Simulation summary

Crystal & Symmetry & System & Theory & d_min(Sr–Sr) [Å] \\
\hline
SrMo15 & No. 65 & middle pair & DFT (r2SCAN) & 4.491 \\
Sr2Cd11C13N26 & No. 2 & far pair & hybrid DFT (HSE06) & 5.331 \\